DFT results

hydrogen interstitial (H_i) in a-In-Ga-Zn-O with In:Ga:Zn = 10:1:1, model 4 (177 atoms/cell), Fermi level at EC, reservoir ½H2 by HSE06 (remark: a learned potential made the glass; not checked against measurements) => formation energy of the most favorable site in the +1 charge state -1.52 eV, ΔEf(q = -1) at the lowest-energy site, with q = -1 limited to the hydride 0.69 eV, lowest formation energy over all sites for a hydroxyl next to two trapped electrons at charge -1 0.27 eV
atomic H adsorbed on Si-terminated C49-TiSi2(021) (axes a < c < b) by r2SCAN+rVV10//rev-vdW-DF2 (remark: the same calculation in rev-vdW-DF2 missed its lab check) => ΔEf (vs. H2(g)) -0.52 eV
oxygen vacancy near the Al2O3/GaN(0001) interface, Ga-face (0001) GaN/amorphous Al2O3 interface 1, 0.8 Å on the a-Al2O3 side, bonded to 2 Al + 1 Ga by r²SCAN (remark: one site in one model; a lower structure may be missing; the same calculation in HSE06 missed its lab check) => U_eff (q = +1) -0.32 eV
the aqueous cleavage of the Si-Ge bond of SiH2(OH)-GeH3 (a cluster model of SiGe) by HF, 3 further explicit waters, etchant at 1 mol/L, associative path by LC-ωPBE-D3(BJ)/SMD//B3LYP-D4 (remark: this method missed its lab check; the change with temperature is unreliable; ωB97M-V's barriers for Ge and SiGe are far above those from measured etch rates) => log10 of the Eyring rate constant per bond (s⁻¹) at 80 °C and 1 M etchant -0.5